At the HSE level, MgZnSSe (P6_3mc, No. 186) shows a theoretical min. direct gap of 3.098 eV.
According to GW (G0W0@HSE06), Na2PtS2 (Cmc21) has a theoretical min. direct gap of 3.422 eV.
According to r²SCAN, Cd3Zn3S2Te4 (P3m1) has a theoretical min. direct gap of 0.472 eV.
At the WC level, CsLiCdO2 (P3m1, No. 156) shows a theoretical min. direct gap of 1.282 eV.